DFT results

Crystal	Symmetry	Case	Method	Remark	Result
wurtzite GaAs	-	neutral V_Ga, Ga-rich	r²SCAN	-	unrelaxed formation energy 3.82 eV
CaCu2O3	Pmmn	neutral Ca vacancy, Ca-rich	r²SCAN	-	unrelaxed formation energy 8.56 eV; change of net moment 0.0 μB
Au2 F8 Zn1	No. 14	neutral V_Zn, Zn-rich	r²SCAN	-	unrelaxed formation energy 8.75 eV; change of net moment 2 μB
Fe6 Ge4 Zr1	No. 166	neutral V_Ge, site 6c at 0 0 0.13, Ge-rich	r²SCAN	-	unrelaxed formation energy 2.17 eV; change of net moment 0.4 μB
Co2 O5 Sr2	No. 46	neutral V_O, site 8c at 0.0 0.75 0.25, O-rich	r²SCAN+U	-	unrelaxed formation energy 2.63 eV; change of net moment -1.7 μB
MgRhF6	R-3	neutral Rh vacancy, Rh-rich	r²SCAN	ends as Mg on Rh's site beside a vacancy of Mg	unrelaxed formation energy 12.94 eV; change of net moment 1 μB
inverse Heusler Fe2CoGe	-	neutral V_Ge, Ge-rich	r²SCAN	ends as Fe on Ge's site beside a vacancy of Fe	unrelaxed formation energy 2.88 eV; change of net moment 3.2 μB
Bi4 Ca2 Mg1 Zn1	No. 119	neutral V_Zn, Zn-rich	r²SCAN+rVV10	-	unrelaxed formation energy 0.95 eV
inverse spinel Zn2SnO4	No. 91	neutral V_Sn, Sn-rich	r²SCAN	-	unrelaxed formation energy 11.76 eV; change of net moment 2 μB
Co2 Ge3 Y3	No. 63	neutral V_Co, Co-rich	r²SCAN	-	unrelaxed formation energy 1.04 eV; change of net moment 1.1 μB
CaLu2O4	Pnma	neutral Ca vacancy, Ca-rich	r²SCAN	-	unrelaxed formation energy 10.03 eV; change of net moment 0.0 μB
BaAgP3O9	P212121	neutral Ba vacancy, Ba-rich	r²SCAN	-	unrelaxed formation energy 10.49 eV
C2H10Ce2F10N2	No. 15	neutral V_N, N-rich	r²SCAN+rVV10	-	unrelaxed formation energy 9.62 eV
ScGa	Cmcm	neutral Ga vacancy, Ga-rich	r²SCAN	-	unrelaxed formation energy 2.40 eV; change of net moment 1.4 μB
CrB-type YGe	No. 63	neutral V_Ge, Ge-rich	r²SCAN	-	unrelaxed formation energy 2.63 eV
As4 Ca2 F2 Fe4 K1	No. 139	neutral V_F, F-rich	r²SCAN	Another defect let the crystal relax to a form that is 2 meV per atom lower, so the crystal may be unstable, though in a metal so small a gain may come from the sampling of k-points	unrelaxed formation energy 6.54 eV; change of net moment 0.0 μB